{"compound": "C₇H₈S", "space_group": "P2₁", "system": "+1.2% (010) biaxial strain", "method": "HSE06+D3(BJ)", "effective mass of electrons [m_0]": 1.28}
{"compound": "C₈H₇ClO₂Ru", "space_group": "P1̄", "system": "+1% (001) biaxial strain", "method": "rVV10", "remark": "doubtful: the cell isn't fully relaxed", "effective mass of electrons [m_0]": 2.94}
{"compound": "BeZn₂Se₂Te", "space_group": "P3m1", "method": "DFT-LDA", "effective mass of electrons [m_0]": 0.12}
{"compound": "Ga₅AlP₄As₂", "space_group": "Cm", "method": "r²SCAN", "remark": "doubtful", "effective mass of electrons [m_0]": 0.33}